Simulation summary

WC run on cobalt zinc oxide Co3Zn2O8 (P6_3mc) (remark: doubtful: it includes the strain energy of another functional's geometry) finished: heat of formation = -1.15 eV atom⁻¹
HSE06@PBE run on SnPtS2Se2 (C2/m), nanosheet, 2L finished: computed E_g (direct) = 1.478 eV
HSE06@PBE run on (100) orthorhombic zinc germanium dinitride surface (Pna2_1), 10.8-Å-thick slab finished: E_vac − E_CBM = 4.01 eV
PET-OMAD-S (machine-learned potential) run on (10-10) WZ indium monophosphide surface, 3.6-Å-thick slab finished: surface energy per unit area = 0.52 J m-2; vs experimental value: InP (F-43m): surface energy 0.86 J/m² ((110) face, fracture surface energy)
PET-OMAD-S (machine-learned potential) run on PdAu2AgCu2Sn2 (Pm) finished: isotropic shear modulus μ (Hill approximation) = 27.12 GPa, E_Hill = 75.28 GPa, maximum zone-centre phonon frequency ω_max of the modelled cell = 179.4 cm-1, ΔE_mix vs. Pm Pd3AgCu2Sn2 and Pm Au3AgCu2Sn2 = -12.05 meV/atom, Poisson's ratio (Voigt–Reuss–Hill average) = 0.388, longitudinal sound velocity v_l (polycrystalline) = 3.475 km/s
PET-MAD-S 1.6 (machine-learned potential) run on V2WC3 (P-62c), (10-10) surface, 4.3 Å film finished: surface energy per unit area = 3.61 J m-2
LDA run on SrGaAl2As (P3m1), (11-20) surface, 8.5 Å film finished: E_vac − E_CBM = 3.48 eV
PBE run on MgZrRuGa intermetallic (F-43m), (110) slab, 6.8-Å-thick slab finished: workfunction = 3.96 eV
HSE06 run on lithium beryllium arsenide LiBeAs (P4/nmm), (100) slab, 3.7-Å-thick slab finished: ionization potential (IP) = 4.32 eV
PBEsol run on Mg2Zn4S3Te3 (Cm) finished: longitudinal sound velocity v_l (polycrystalline) = 4.292 km/s, transverse elastic wave velocity in the polycrystal = 2.179 km/s, Debye temperature Θ_D from the average sound velocity = 249.5 K
r2SCAN+rVV10 run on Hf2Sn2S7Te (Cm), Sc_Hf center, sublattice concentration 1/4 finished: computed E_LUMO − E_HOMO = 0.000 eV
LDA run on BeNi intermetallic (Pm-3m), (110) slab, 11.0-Å-thick slab (remark: doubtful: it includes the strain energy of another functional's geometry) finished: surface energy per unit area = 2.75 J m-2
rev-vdW-DF2 run on (001) metallic silver surface, 10.1-Å-thick slab finished: DOS near E_F (about ±0.2 eV) = 0.244 states/eV per atom
PBEsol run on W2Mo (Fmmm), (010) surface, 4.5 Å film finished: computed band-gap energy = 0.00 eV
MACE-MPA-0 (machine-learned potential) run on nickel rhodium telluride NiRh2Te4 (Cm) finished: cell volume per atom = 22.1 Å3/atom
SevenNet-l3i5 (machine-learned potential) run on cobalt nickel silicide CoNi3Si8 (Pm-3m), neutral V_Ni center, 24-atom supercell, referenced to the pure elements finished: E_f = 1.47 eV
PET-OMAD-S (machine-learned potential) run on (110) FeSi-type PtAl surface, 3.4-Å-thick slab finished: surface energy per unit area = 1.76 J m-2
r²SCAN run on Si2GeC (P63mc) finished: cell volume per atom = 15.2 Å3/atom
PBE run on SiGe (Pmma) finished: compression modulus = 74 GPa
MACE-MPA-0 (machine-learned potential) run on FeGa3 (P42/mnm), (001) surface, 13.0 Å film finished: surface energy per unit area = 1.27 J m-2
PBE run on B3 zinc monoxide finished: isotropic shear modulus μ (Hill approximation) = 39.87 GPa, E_Hill = 108.6 GPa, elastic stiffness coefficient c11 = 157.1 GPa, elastic stiffness coefficient c12 = 117.7 GPa, elastic stiffness coefficient c44 = 63.68 GPa, Poisson's ratio (Voigt–Reuss–Hill average) = 0.362; vs experimental value: ZnO (P63mc): Young's modulus 129 GPa (approximate, value used for microwire); ZnO (hexagonal, P63mc): shear modulus 45 GPa (293 K, polycrystal average from single-crystal data); ZnO (wurtzite, P63mc): Poisson's ratio 0.35 (single crystal, average computed from measured stiffnesses)
PET-OMat-S (machine-learned potential) run on niobium tungsten silicide NbWSi4 (Cmmm) finished: compression modulus = 190 GPa
PET-OMat-S (machine-learned potential) run on Ga2Al3P4As (Cm), neutral P_Al center (site 2 of 3), 30-atom supercell, referenced to the pure elements finished: E_f = 2.90 eV
PBE run on (10-10) hcp technetium surface, 11.8-Å-thick slab (remark: doubtful: it includes the strain energy of another functional's geometry) finished: surface energy per unit area = 2.49 J m-2
LDA run on hafnium zirconium titanium nitride HfZr3TiN5 (R3m), C_N center (site 1 of 5), C doping level: 6.67% finished: DOS near E_F (about ±0.4 eV) = 0.328 states/eV per atom
r2SCAN+D4 run on In2GaAlAs2P2 (Pmm2) finished: Debye temperature Θ_D from the average sound velocity = 332.5 K
LDA run on (11-20) silver indium disulfide surface (R-3m), 5.7-Å-thick slab finished: E_vac − E_CBM = 4.88 eV
PET-MAD-S 1.6 (machine-learned potential) run on CsRbSBr3I3 (R3m) finished: isotropic shear modulus μ (Hill approximation) = 5.76 GPa, E_Hill = 14.69 GPa, elastic stiffness coefficient c11 = 20.47 GPa, elastic stiffness coefficient c12 = 6.48 GPa, elastic stiffness coefficient c13 = 5.54 GPa, elastic stiffness coefficient c33 = 22.42 GPa
PBEsol run on AuAlO2 (R-3m), neutral Al-on-Au antisite, 28-atom cell finished: DOS near E_F (about ±0.4 eV) = 0.112 states/eV per atom
PBE run on (100) TiGeSb surface (P4/nmm), 7.4-Å-thick slab finished: workfunction = 4.16 eV
r²SCAN run on indium gallium arsenide In2GaAs3 (P3m1), (11-20) slab, 4.2-Å-thick slab finished: ionization potential (IP) = 5.37 eV
WC run on (10-10) palladium ditelluride surface (P-3m1), 7.1-Å-thick slab (remark: doubtful: it includes the strain energy of another functional's geometry) finished: surface energy per unit area = 0.53 J m-2